First-principles data

crystal & case & functional & remark & d$_{min}$(H-Cu) [Å] & average Bader charge of the hydrogen solutes [e] & mean Voronoi cell volume of solute H [Å3] \\
\hline
H at the asymmetric 52.2° grain boundary (3 -4 0)/(2 -11 10) (Σ75) in fcc Cu & lowest arrangement found, 8.34 solute atoms per nm² & r²SCAN & a lower structure may exist & 1.67 & -0.30 & 7.8 \\